Computed values

SrPt5Si3 (Cmcm)
functional: r2SCAN
avg. Bader vol. (Sr): 18.4 Å^3
avg. Bader vol. (Pt): 21.2 Å^3
avg. Bader vol. (Si): 10.8 Å^3

ScPSe3 (R-3, No. 148)
functional: r2SCAN+rVV10
avg. Bader vol. (Sc): 11.0 Å^3
avg. Bader vol. (P): 16.4 Å^3
avg. Bader vol. (Se): 30.5 Å^3

TiZn5 intermetallic (Immm, No. 71)
functional: r2SCAN
avg. Bader vol. (Ti): 11.6 Å^3
avg. Bader vol. (Zn): 15.5 Å^3

LaHfNi2 intermetallic (P4/mmm, No. 123)
functional: r2SCAN
avg. Bader vol. (La): 22.4 Å^3
avg. Bader vol. (Hf): 14.1 Å^3
avg. Bader vol. (Ni): 19.0 Å^3

strontium scandium rhodium oxide (Sr2ScRhO5) (Cmc2_1, No. 36)
functional: r2SCAN
avg. Bader vol. (Sr): 15.8 Å^3
avg. Bader vol. (Sc): 8.8 Å^3
avg. Bader vol. (Rh): 13.4 Å^3
avg. Bader vol. (O): 13.4 Å^3

UHSBr (R3m)
functional: r2SCAN+rVV10
avg. Bader vol. (U): 18.2 Å^3
avg. Bader vol. (H): 6.0 Å^3
avg. Bader vol. (S): 28.6 Å^3
avg. Bader vol. (Br): 31.2 Å^3

MgPd14Sn intermetallic (P4/mmm, No. 123)
functional: r2SCAN
avg. Bader vol. (Mg): 5.3 Å^3
avg. Bader vol. (Pd): 16.0 Å^3
avg. Bader vol. (Sn): 14.7 Å^3

Fe6Rh5Pt intermetallic (P2/m, No. 10)
functional: r2SCAN
avg. Bader vol. (Fe): 10.2 Å^3
avg. Bader vol. (Rh): 16.4 Å^3
avg. Bader vol. (Pt): 18.7 Å^3

BaNiZn3 intermetallic (Pm-3m, No. 221)
functional: r2SCAN
avg. Bader vol. (Ba): 26.5 Å^3
avg. Bader vol. (Ni): 16.8 Å^3
avg. Bader vol. (Zn): 20.7 Å^3

La3Ni4Cu2 intermetallic (C2/m, No. 12)
functional: r2SCAN
avg. Bader vol. (La): 22.6 Å^3
avg. Bader vol. (Ni): 16.5 Å^3
avg. Bader vol. (Cu): 16.8 Å^3

V9O22 (P21/m)
functional: r2SCAN+U
avg. Bader vol. (V): 6.7 Å^3
avg. Bader vol. (O): 14.1 Å^3

Ra2OBrF (P3m1, No. 156)
functional: r2SCAN+rVV10
avg. Bader vol. (Ra): 31.2 Å^3
avg. Bader vol. (O): 21.9 Å^3
avg. Bader vol. (Br): 41.5 Å^3
avg. Bader vol. (F): 16.1 Å^3

rhodium germanide (Rh3Ge2) (P-3m1, No. 164)
functional: r2SCAN
avg. Bader vol. (Rh): 16.8 Å^3
avg. Bader vol. (Ge): 12.3 Å^3

Rb2LiCaI5 (Cmc21)
functional: r2SCAN+rVV10
avg. Bader vol. (Rb): 29.5 Å^3
avg. Bader vol. (Li): 4.2 Å^3
avg. Bader vol. (Ca): 14.8 Å^3
avg. Bader vol. (I): 56.2 Å^3

SiBiP (P3m1, No. 156)
functional: r2SCAN+rVV10
avg. Bader vol. (Si): 12.5 Å^3
avg. Bader vol. (Bi): 33.5 Å^3
avg. Bader vol. (P): 28.3 Å^3

calcium ruthenium germanide (CaRu4Ge6) (I-42m, No. 121)
functional: r2SCAN
avg. Bader vol. (Ca): 13.3 Å^3
avg. Bader vol. (Ru): 17.9 Å^3
avg. Bader vol. (Ge): 17.9 Å^3

Ca8Rh2Ag intermetallic (Cm, No. 8)
functional: r2SCAN
avg. Bader vol. (Ca): 19.7 Å^3
avg. Bader vol. (Rh): 59.7 Å^3
avg. Bader vol. (Ag): 57.0 Å^3

strontium calcium titanium sulfide (Sr3Ca3TiS8) (R-3m, No. 166)
functional: r2SCAN+rVV10
avg. Bader vol. (Sr): 18.6 Å^3
avg. Bader vol. (Ca): 13.5 Å^3
avg. Bader vol. (Ti): 9.3 Å^3
avg. Bader vol. (S): 33.6 Å^3

La4NiGa intermetallic (P2_1/m, No. 11)
functional: r2SCAN
avg. Bader vol. (La): 29.2 Å^3
avg. Bader vol. (Ni): 26.6 Å^3
avg. Bader vol. (Ga): 36.5 Å^3

lanthanum aluminum germanide (La5Al2Ge2) (Cmce, No. 64)
functional: r2SCAN
avg. Bader vol. (La): 26.3 Å^3
avg. Bader vol. (Al): 34.1 Å^3
avg. Bader vol. (Ge): 36.5 Å^3

monoclinic silver carbonate
functional: r2SCAN
avg. Bader vol. (Ag): 17.6 Å^3
avg. Bader vol. (C): 3.0 Å^3
avg. Bader vol. (O): 12.3 Å^3

rhodium antimonide (Rh2Sb) (Fm-3m, No. 225)
functional: r2SCAN
avg. Bader vol. (Rh): 18.6 Å^3
avg. Bader vol. (Sb): 16.6 Å^3

C9H9Br2CuN2 (C2/m)
functional: r2SCAN+rVV10
avg. Bader vol. (N): 13.7 Å^3
avg. Bader vol. (H): 5.9 Å^3
avg. Bader vol. (Cu): 14.4 Å^3
avg. Bader vol. (C): 9.6 Å^3
avg. Bader vol. (Br): 36.0 Å^3

magnesium tin selenide (MgSn2Se4) (C2, No. 5)
functional: r2SCAN+rVV10
avg. Bader vol. (Mg): 7.0 Å^3
avg. Bader vol. (Sn): 22.9 Å^3
avg. Bader vol. (Se): 37.9 Å^3